K2ScSi4O10F (I4/m), T/K = 300 by r²SCAN -> phonon thermal conductivity in the a direction inside one 100 nm grain 1.7 W/(m K), lattice thermal conductivity κL of an individual 100 nm crystallite along the b axis 1.7 W/(m K)
CaYMo2O8 (I-4), at 300 K by r2SCAN+U -> phonon thermal conductivity in the a direction inside one 100 nm grain 2.8 W/(m K), lattice thermal conductivity κL of an individual 100 nm crystallite along the b axis 2.8 W/(m K), lattice contribution to the thermal conductivity along c within one grain of size 100 nm 1.8 W/(m K)
cupric hydrogen phosphate (CuHPO4) (R-3), T/K = 300 by r²SCAN -> lattice contribution to the thermal conductivity along c within one grain of size 100 nm 2.5 W/(m K)
copper hydrogen selenite (Cu(HSeO3)2) (P2_1/c), T/K = 300 by r2SCAN+rVV10 -> lattice thermal conductivity κL of an individual 100 nm crystallite along the b axis 2.5 W/(m K)
Ca3Rh(CN)3 (P6_3/m), T/K = 300 by r²SCAN -> phonon thermal conductivity in the a direction inside one 100 nm grain 1.4 W/(m K), lattice thermal conductivity κL of an individual 100 nm crystallite along the b axis 1.4 W/(m K), lattice contribution to the thermal conductivity along c within one grain of size 100 nm 2.6 W/(m K)
LuNbO4 (C2/m), at 600 K by r²SCAN -> phonon thermal conductivity in the a direction inside one 100 nm grain 1.5 W/(m K), lattice thermal conductivity κL of an individual 100 nm crystallite along the b axis 4.3 W/(m K), lattice contribution to the thermal conductivity along c within one grain of size 100 nm 1.6 W/(m K)
Lu(OH)2Cl (Pnma), T/K = 300 by r2SCAN+rVV10 -> phonon thermal conductivity in the a direction inside one 100 nm grain 1.2 W/(m K)
Ni2W(CN)8 (I4/mcm), T/K = 300 by r²SCAN -> phonon thermal conductivity in the a direction inside one 100 nm grain 2.7 W/(m K), lattice thermal conductivity κL of an individual 100 nm crystallite along the b axis 2.7 W/(m K), lattice contribution to the thermal conductivity along c within one grain of size 100 nm 3.8 W/(m K)
lithium dihydrogen phosphite (LiH2PO3) (Pna2_1), T/K = 300 by r²SCAN -> phonon thermal conductivity in the a direction inside one 100 nm grain 2.2 W/(m K), lattice thermal conductivity κL of an individual 100 nm crystallite along the b axis 2.4 W/(m K), lattice contribution to the thermal conductivity along c within one grain of size 100 nm 3.2 W/(m K)
platinic sulfate (Pt(SO4)2) (C2/m), T/K = 600 by r2SCAN+rVV10 -> phonon thermal conductivity in the a direction inside one 100 nm grain 1.1 W/(m K), lattice thermal conductivity κL of an individual 100 nm crystallite along the b axis 0.39 W/(m K), lattice contribution to the thermal conductivity along c within one grain of size 100 nm 6.8 W/(m K)
Mg3Si9B36C (R3m), T/K = 300 by r²SCAN -> phonon thermal conductivity in the a direction inside one 100 nm grain 2.4 W/(m K), lattice thermal conductivity κL of an individual 100 nm crystallite along the b axis 2.4 W/(m K), lattice contribution to the thermal conductivity along c within one grain of size 100 nm 1.9 W/(m K)
AgCO3 (C2/c), T/K = 300 by r²SCAN -> lattice thermal conductivity κL of an individual 100 nm crystallite along the b axis 4.2 W/(m K), lattice contribution to the thermal conductivity along c within one grain of size 100 nm 1.3 W/(m K)
AgCuNiF6 (P-31c), T/K = 300 by r2SCAN+U -> phonon thermal conductivity in the a direction inside one 100 nm grain 2.8 W/(m K), lattice thermal conductivity κL of an individual 100 nm crystallite along the b axis 2.8 W/(m K), lattice contribution to the thermal conductivity along c within one grain of size 100 nm 1.4 W/(m K)
CaNiP4O12 (C2/c), T/K = 300 by r2SCAN+U -> phonon thermal conductivity in the a direction inside one 100 nm grain 1.6 W/(m K), lattice thermal conductivity κL of an individual 100 nm crystallite along the b axis 2.1 W/(m K), lattice contribution to the thermal conductivity along c within one grain of size 100 nm 1.7 W/(m K)
Cr2(CN2)3 (R-3c), at 300 K by r²SCAN -> phonon thermal conductivity in the a direction inside one 100 nm grain 14 W/(m K), lattice thermal conductivity κL of an individual 100 nm crystallite along the b axis 14 W/(m K), lattice contribution to the thermal conductivity along c within one grain of size 100 nm 13 W/(m K)
Y2Co(SO4)2(TeO3)2 (P-1), T/K = 300 by r2SCAN+U -> phonon thermal conductivity in the a direction inside one 100 nm grain 2.1 W/(m K), lattice thermal conductivity κL of an individual 100 nm crystallite along the b axis 1.6 W/(m K)
LaCrO4(OH) (P2_1/c), T/K = 300 by r²SCAN -> lattice thermal conductivity κL of an individual 100 nm crystallite along the b axis 1.1 W/(m K)
K2SrP2O6 (C2/m), T/K = 300 by r²SCAN -> phonon thermal conductivity in the a direction inside one 100 nm grain 2.0 W/(m K), lattice thermal conductivity κL of an individual 100 nm crystallite along the b axis 1.6 W/(m K), lattice contribution to the thermal conductivity along c within one grain of size 100 nm 1.8 W/(m K)
barytocalcite Ba0.5Ca0.5CO3, T/K = 300 by r²SCAN -> lattice thermal conductivity κL of an individual 100 nm crystallite along the b axis 1.7 W/(m K)
AgBS2 (R3c), T/K = 300 by r²SCAN -> lattice contribution to the thermal conductivity along c within one grain of size 100 nm 0.39 W/(m K)
C4H4Li2O6 (Cc), at 300 K by r2SCAN+rVV10 -> phonon thermal conductivity in the a direction inside one 100 nm grain 3.1 W/(m K), lattice thermal conductivity κL of an individual 100 nm crystallite along the b axis 2.3 W/(m K)
TiGeO4 (P2_1/c), T/K = 300 by r²SCAN -> phonon thermal conductivity in the a direction inside one 100 nm grain 4.8 W/(m K), lattice thermal conductivity κL of an individual 100 nm crystallite along the b axis 4.8 W/(m K), lattice contribution to the thermal conductivity along c within one grain of size 100 nm 5.7 W/(m K)
Tl3BO3 (P63/m), at 300 K by r²SCAN -> lattice contribution to the thermal conductivity along c within one grain of size 100 nm 1.1 W/(m K)
CuRhF6 (R-3), T/K = 300 by r²SCAN -> phonon thermal conductivity in the a direction inside one 100 nm grain 6.7 W/(m K), lattice thermal conductivity κL of an individual 100 nm crystallite along the b axis 6.7 W/(m K), lattice contribution to the thermal conductivity along c within one grain of size 100 nm 9.8 W/(m K)